DFT results

crystal & case & method & remark & result \\
\hline
hydroxylated monoclinic HfO2(-111), with 2.3 terminal OH and 2.3 bridging OH per nm², after replacing 1.5 OH per nm² by Cl & reaction OH(surface) + 1/2 Cl2(g) → Cl(surface) + 1/2 O2(g) + 1/2 H2(g), A = 1.31 nm² per surface cell & HSE06//r²SCAN+rVV10 & not checked against measurements & coverage-averaged reaction energy, 0 → this coverage 1.16 eV \\
bare Al(100) following oxygen adsorption, 25.1 × 10¹⁴ cm⁻² O added & reaction 1/2 O2(g) → O(surface), A = 1.27 nm² per surface cell & RPBE//r²SCAN+rVV10 & r2SCAN+rVV10 missed its lab check; a rebuilt layer, which a real surface needn't reach & coverage-averaged reaction energy, 0 → this coverage -4.38 eV; mean differential reaction energy over the coverage step from 18.9 per nm² to this coverage -4.49 eV \\
Cl adsorbed at 7.9 nm⁻² on Ru(0001) bearing a 0.25 ML (2×2) adlayer of hcp-site O & reaction HCl(g) → Cl(surface) + 1/2 H2(g), A = 1.01 nm² per surface cell & r²SCAN+rVV10 & this method missed its lab check & coverage-averaged reaction energy, 0 → this coverage -1.14 eV \\
rutile-type TiO2(110) slab with 7.8 HCl per nm² adsorbed on its originally bare surface & reaction HCl(g) → HCl(surface, split or whole), A = 1.15 nm² per surface cell & HSE06//r²SCAN+rVV10 & not checked against measurements; a rebuilt layer, which a real surface needn't reach; sensitive to the slab's thickness & coverage-averaged reaction energy, 0 → this coverage -0.59 eV; mean differential reaction energy over the coverage step from 5.2 per nm² to this coverage -0.08 eV \\
monolayer MoS2, after replacing 1.4 S per nm² by Cl & reaction S(surface) + HCl(g) + 1/2 H2(g) → Cl(surface) + H2S(g), 1.40 nm² cell & RPBE//r²SCAN+rVV10 & not checked against measurements & coverage-averaged reaction energy, 0 → this coverage 1.83 eV \\
H-covered Si(100) at 13.5 H atoms/nm², starting from the clean p(2×2) buckled-dimer surface & reaction H(g) → H(surface), A = 1.18 nm² per surface cell & HSE06//r²SCAN+rVV10 & r2SCAN+rVV10 missed its lab check on metals; a rebuilt layer, which a real surface needn't reach & coverage-averaged reaction energy, 0 → this coverage -2.82 eV \\
initially bare TiN(100), after adsorbing 8.4 Cl per nm² & reaction 1/2 Cl2(g) → Cl(surface), 0.71 nm² cell & rev-vdW-DF2//r²SCAN+rVV10 & not checked against measurements & coverage-averaged reaction energy, 0 → this coverage -2.05 eV; mean differential reaction energy over the coverage step from 5.6 per nm² to this coverage -1.56 eV \\
bare Cu(111) following chlorine adsorption, 9.1 × 10¹⁴ cm⁻² Cl added & reaction 1/2 Cl2(g) → Cl(surface), A = 0.66 nm² per surface cell & rev-vdW-DF2//r²SCAN+rVV10 & r2SCAN+rVV10 missed its lab check & coverage-averaged reaction energy, 0 → this coverage -1.59 eV; mean differential reaction energy over the coverage step from 6.1 per nm² to this coverage -0.84 eV \\
initially bare amorphous-phase InGaZnO4 after a surface uptake of 15.5 × 10¹⁴ H atoms/cm² & reaction 1/2 H2(g) → H(surface), A = 1.16 nm² per surface cell & RPBE//r²SCAN+rVV10 & not checked against measurements; a rebuilt layer, which a real surface needn't reach; electrons probably enter the slab's conduction band, so it's sensitive to the cell and method; one patch of a glass that a learned potential made & coverage-averaged reaction energy, 0 → this coverage -0.21 eV; mean differential reaction energy over the coverage step from 12.0 per nm² to this coverage 0.08 eV \\
OH/H2O-terminated GaN(0001) (3:1, one ligand on every top Ga) after OH-to-F exchange at 1.0 sites/nm² & reaction OH(surface) + 1/2 F2(g) → F(surface) + 1/2 O2(g) + 1/2 H2(g), A = 1.05 nm² per surface cell & r²SCAN+rVV10 & not checked against measurements; the polar slab has an unscreened field; the starting surface has a lower form & coverage-averaged reaction energy, 0 → this coverage -0.70 eV \\
hydroxylated bixbyite In2O3(111), with 3.4 bridging OH per nm², after replacing 0.6 OH per nm² by F & reaction OH(surface) + 1/2 F2(g) → F(surface) + 1/2 O2(g) + 1/2 H2(g), A = 1.78 nm² per surface cell & rev-vdW-DF2//r²SCAN+rVV10 & not checked against measurements & coverage-averaged reaction energy, 0 → this coverage -0.67 eV \\
initially bare wurtzite ZnO(10-10), after adsorbing 3.0 HCl per nm² & reaction HCl(g) → HCl(surface, split or whole), 1.34 nm² cell & HSE06//r²SCAN+rVV10 & not checked against measurements & coverage-averaged reaction energy, 0 → this coverage -2.10 eV; mean differential reaction energy over the coverage step from 1.5 per nm² to this coverage -2.03 eV \\
OH-terminated α-quartz SiO2(0001) (9.7 geminal OH per nm²) after uptake of 4.2 HF per nm² & reaction HF(g) → HF(surface, split or whole), A = 1.44 nm² per surface cell & RPBE//r²SCAN+rVV10 & not checked against measurements; a rebuilt layer, which a real surface needn't reach & coverage-averaged reaction energy, 0 → this coverage -0.54 eV; mean differential reaction energy over the coverage step from 2.8 per nm² to this coverage -0.53 eV \\
Si0.5Ge0.5(100), with OH on each dimer's Si and H on its Ge, on alternate sides of the row, after replacing 3.3 OH per nm² by Cl & reaction OH(surface) + 1/2 Cl2(g) → Cl(surface) + 1/2 O2(g) + 1/2 H2(g), A = 1.23 nm² per surface cell & rev-vdW-DF2//r²SCAN+rVV10 & r2SCAN+rVV10 missed its lab check on metals; one random arrangement of the alloy & coverage-averaged reaction energy, 0 → this coverage 1.32 eV \\
AlN(10-10) slab, initially bare, with F surface coverage of 4.3 atoms per square nanometre & reaction F(g) → F(surface), A = 0.93 nm² per surface cell & rev-vdW-DF2//r²SCAN+rVV10 & not checked against measurements; a rebuilt layer, which a real surface needn't reach & coverage-averaged reaction energy, 0 → this coverage -5.21 eV \\
NH2/NH-terminated β-Si3N4(0001) (6.0/6.0 per nm²) after swapping 6.0 NH2 per nm² for Cl & reaction NH2(surface) + 1/2 Cl2(g) → Cl(surface) + 1/2 N2(g) + H2(g), A = 1.50 nm² per surface cell & RPBE//r²SCAN+rVV10 & not checked against measurements & coverage-averaged reaction energy, 0 → this coverage -0.48 eV \\